{"compound": "GaAl", "space_group": "P-1", "method": "r2SCAN", "shear modulus μ [GPa]": 14.3, "Young's modulus [GPa]": 40.4, "Poisson's ratio": 0.41, "density [g/cm³]": 4.84, "incompressibility K [GPa]": 73.5, "universal elastic anisotropy (AU)": 0.47}
{"compound": "Nb2VB6", "space_group": "P6/mmm", "method": "r2SCAN", "shear modulus μ [GPa]": 224, "Young's modulus [GPa]": 536, "Poisson's ratio": 0.20, "density [g/cm³]": 6.36, "incompressibility K [GPa]": 293, "universal elastic anisotropy (AU)": 0.22}
{"compound": "CaYIr2Ge4", "space_group": "Immm", "method": "r2SCAN", "shear modulus μ [GPa]": 51.6, "Young's modulus [GPa]": 136, "Poisson's ratio": 0.32, "density [g/cm³]": 8.81, "incompressibility K [GPa]": 123, "universal elastic anisotropy (AU)": 0.62}
{"compound": "NaSi2O4(OH)·H2O", "space_group": "Fdd2", "method": "r2SCAN", "shear modulus μ [GPa]": 28.6, "Young's modulus [GPa]": 71.5, "Poisson's ratio": 0.25, "density [g/cm³]": 2.29, "incompressibility K [GPa]": 44.1, "universal elastic anisotropy (AU)": 1.3, "observed": "density 2.26 g/cm³ (grumantite, X-ray density from cell)"}
{"compound": "La2NiGe3", "space_group": "Fmmm", "method": "r2SCAN", "shear modulus μ [GPa]": 56.8, "Young's modulus [GPa]": 140, "Poisson's ratio": 0.23, "density [g/cm³]": 6.88, "incompressibility K [GPa]": 86.4, "universal elastic anisotropy (AU)": 0.07}
{"compound": "LaCoZr2N4", "space_group": "Cmcm", "method": "r2SCAN", "shear modulus μ [GPa]": 116, "Young's modulus [GPa]": 292, "Poisson's ratio": 0.26, "density [g/cm³]": 7.07, "incompressibility K [GPa]": 200, "universal elastic anisotropy (AU)": 0.07}
{"compound": "Y3Mg3CuGe2", "space_group": "P-62m", "method": "r2SCAN", "shear modulus μ [GPa]": 53.6, "Young's modulus [GPa]": 129, "Poisson's ratio": 0.20, "density [g/cm³]": 4.71, "incompressibility K [GPa]": 72.0, "universal elastic anisotropy (AU)": 0.57}
{"compound": "Sr4NF5", "space_group": "Immm", "method": "r2SCAN", "shear modulus μ [GPa]": 31.3, "Young's modulus [GPa]": 80.1, "Poisson's ratio": 0.28, "density [g/cm³]": 4.17, "incompressibility K [GPa]": 60.8, "universal elastic anisotropy (AU)": 0.50}
{"compound": "C22H26Cd2N8O18", "space_group": "P-1", "method": "r²SCAN+rVV10", "shear modulus μ [GPa]": 9.6, "Young's modulus [GPa]": 25.3, "Poisson's ratio": 0.32, "density [g/cm³]": 2.04, "incompressibility K [GPa]": 19.3, "universal elastic anisotropy (AU)": 3.6}
{"compound": "La3Cu2In9", "space_group": "Immm", "method": "r2SCAN", "shear modulus μ [GPa]": 31.9, "Young's modulus [GPa]": 81.7, "Poisson's ratio": 0.28, "density [g/cm³]": 7.55, "incompressibility K [GPa]": 62.2, "universal elastic anisotropy (AU)": 0.34}
{"compound": "Ca2Ru2O7", "space_group": "Ima2", "method": "r2SCAN", "shear modulus μ [GPa]": 88.0, "Young's modulus [GPa]": 223, "Poisson's ratio": 0.27, "density [g/cm³]": 4.91, "incompressibility K [GPa]": 156, "universal elastic anisotropy (AU)": 0.17}
{"compound": "ScCo2RhB", "space_group": "P4/mmm", "method": "r2SCAN", "shear modulus μ [GPa]": 90.4, "Young's modulus [GPa]": 231, "Poisson's ratio": 0.28, "density [g/cm³]": 7.45, "incompressibility K [GPa]": 173, "universal elastic anisotropy (AU)": 0.71}
{"compound": "YAg2Ga2", "space_group": "I4/mmm", "method": "r2SCAN", "shear modulus μ [GPa]": 30.9, "Young's modulus [GPa]": 83.1, "Poisson's ratio": 0.35, "density [g/cm³]": 7.54, "incompressibility K [GPa]": 90.6, "universal elastic anisotropy (AU)": 0.29}
{"compound": "Cu2Cr3HfS8", "space_group": "Pmna", "method": "r2SCAN", "shear modulus μ [GPa]": 40.1, "Young's modulus [GPa]": 105, "Poisson's ratio": 0.31, "density [g/cm³]": 4.78, "incompressibility K [GPa]": 92.9, "universal elastic anisotropy (AU)": 0.04}
{"compound": "AgPtRhO4", "space_group": "Imma", "method": "r2SCAN", "shear modulus μ [GPa]": 38.9, "Young's modulus [GPa]": 108, "Poisson's ratio": 0.39, "density [g/cm³]": 8.89, "incompressibility K [GPa]": 166, "universal elastic anisotropy (AU)": 0.53}
{"compound": "CsCl-type CsAu", "method": "r2SCAN", "shear modulus μ [GPa]": 8.0, "Young's modulus [GPa]": 20.2, "Poisson's ratio": 0.26, "density [g/cm³]": 7.02, "incompressibility K [GPa]": 14.0, "universal elastic anisotropy (AU)": 0.20, "observed": "density 7.065 g/cm³ (CsCl type)"}
{"compound": "TbCoSi2", "space_group": "Cmcm", "method": "r2SCAN", "shear modulus μ [GPa]": 66.9, "Young's modulus [GPa]": 172, "Poisson's ratio": 0.29, "density [g/cm³]": 7.05, "incompressibility K [GPa]": 133, "universal elastic anisotropy (AU)": 0.19}
{"compound": "Er3Ru2Ge3", "space_group": "Cmcm", "method": "r2SCAN", "shear modulus μ [GPa]": 63.7, "Young's modulus [GPa]": 161, "Poisson's ratio": 0.27, "density [g/cm³]": 9.83, "incompressibility K [GPa]": 115, "universal elastic anisotropy (AU)": 0.15}
{"compound": "CeV2Al20", "space_group": "Fd-3m", "method": "r2SCAN", "shear modulus μ [GPa]": 72.5, "Young's modulus [GPa]": 176, "Poisson's ratio": 0.21, "density [g/cm³]": 3.46, "incompressibility K [GPa]": 102, "universal elastic anisotropy (AU)": 0.06}
{"compound": "VPd6In", "space_group": "P4/mmm", "method": "r2SCAN", "shear modulus μ [GPa]": 61.4, "Young's modulus [GPa]": 165, "Poisson's ratio": 0.34, "density [g/cm³]": 11, "incompressibility K [GPa]": 171, "universal elastic anisotropy (AU)": 1.1}
{"compound": "Sr2Pd4GaAs3", "space_group": "P-4m2", "method": "r2SCAN", "shear modulus μ [GPa]": 30.3, "Young's modulus [GPa]": 82.1, "Poisson's ratio": 0.35, "density [g/cm³]": 7.51, "incompressibility K [GPa]": 92.8, "universal elastic anisotropy (AU)": 0.45}
{"compound": "In6Ge2IrO8", "space_group": "Fm-3m", "method": "r2SCAN", "shear modulus μ [GPa]": 43.9, "Young's modulus [GPa]": 118, "Poisson's ratio": 0.34, "density [g/cm³]": 7.39, "incompressibility K [GPa]": 123, "universal elastic anisotropy (AU)": 0.00}
{"compound": "EuMnOS", "space_group": "P63mc", "method": "r2SCAN", "shear modulus μ [GPa]": 31.4, "Young's modulus [GPa]": 81.7, "Poisson's ratio": 0.30, "density [g/cm³]": 5.62, "incompressibility K [GPa]": 66.4, "universal elastic anisotropy (AU)": 0.37}
{"compound": "Y5AgAu4", "space_group": "P4/mmm", "method": "r2SCAN", "shear modulus μ [GPa]": 33.6, "Young's modulus [GPa]": 89.6, "Poisson's ratio": 0.33, "density [g/cm³]": 9.59, "incompressibility K [GPa]": 89.4, "universal elastic anisotropy (AU)": 0.01}